DFT results

crystal, symmetry, case, lab value, method, result
zinc blende aluminium antimonide, -, temperature: 300, "thermal conductivity 60 W/(m K) (sphalerite, 300 K)", Boltzmann equation in r2SCAN+rVV10, "mean κ_lat at room temperature obtained by solving the phonon Boltzmann equation with r2SCAN force constants 56.38 W/(m K); r2SCAN BTE phonon thermal conductivity κph in the direction of poorest heat conduction at room temperature 56.38 W/(m K); max-to-min anisotropy ratio of the phonon thermal conductivity at room temperature from r²SCAN BTE calculations 1.00; mean relative phonon linewidth at room temperature (dispersion-corrected r2SCAN) 0.2 %; off-diagonal fraction κOD/κL at room temperature (BTE, r2SCAN) 0.58 %"
Be₂TeSe, P4̄m2, temperature: 300, -, Boltzmann equation in r2SCAN+rVV10, "mean κ_lat at room temperature obtained by solving the phonon Boltzmann equation with r2SCAN force constants 49.76 W/(m K); lattice thermal conductivity along the least conductive direction at room temperature (dispersion-corrected r2SCAN) 41.3 W/(m K); max-to-min anisotropy ratio of the phonon thermal conductivity at room temperature from r²SCAN BTE calculations 1.31; mean relative phonon linewidth at room temperature (BTE, r2SCAN) 0.29 %; off-diagonal fraction κOD/κL at room temperature (BTE, r2SCAN) 0.10 %"
rock-salt MgS, Fm-3m, temperature: 300, -, Boltzmann equation in r2SCAN+rVV10, "mean κ_lat at room temperature obtained by solving the phonon Boltzmann equation with r2SCAN force constants 19.05 W/(m K); lattice thermal conductivity along the least conductive direction at room temperature (dispersion-corrected r2SCAN) 19 W/(m K); max-to-min anisotropy ratio of the phonon thermal conductivity at room temperature from r²SCAN BTE calculations 1.00; mean relative phonon linewidth at room temperature (BTE, r2SCAN) 1.21 %; off-diagonal fraction κOD/κL at room temperature (BTE, r2SCAN) 0.98 %"
trirutile Al₂TeO₆, -, temperature: 300, -, Boltzmann equation in r2SCAN, "mean κ_lat at room temperature obtained by solving the phonon Boltzmann equation with r2SCAN force constants 32.72 W/(m K); r2SCAN BTE phonon thermal conductivity κph in the direction of poorest heat conduction at room temperature 31.06 W/(m K); max-to-min anisotropy ratio of the phonon thermal conductivity at room temperature from r²SCAN BTE calculations 1.16; mean relative phonon linewidth at room temperature (BTE, r2SCAN) 0.61 %; off-diagonal fraction κOD/κL at room temperature (BTE, r2SCAN) 1.21 %"